When diffusion of the pair of substitutional Ta and a vacancy on Al sites along the coincidence interface of Al3Sc(111) with O-terminated α-quartz SiO2(0001) (coincidence-site match of 3:4 surface cells, θ = 30°, SiO2 strain 1.7%, 1.7%) is calculated with RPBE (remark: the same calculation in r2SCAN missed its lab check; an idealized interface; a lower structure may exist), the defect segregation energy, E_seg, from the Al3Sc bulk to the boundary (negative for attraction) is -2.28 eV.